{"formula": "VRuRhZn intermetallic", "sg": "No. 216", "xc": "r²SCAN", "density of states at the Fermi level [per eV per atom]": 0.12}
{"formula": "titanium bismuth antimonide Ti2Bi3Sb", "sg": "No. 42", "xc": "r²SCAN", "density of states at the Fermi level [per eV per atom]": 0.29}
{"formula": "CaScAuZn intermetallic", "sg": "No. 99", "xc": "r²SCAN", "density of states at the Fermi level [per eV per atom]": 0.57}
{"formula": "strontium gold antimonide Sr2Au2Sb", "sg": "No. 12", "xc": "r2SCAN+rVV10", "density of states at the Fermi level [per eV per atom]": 0.35}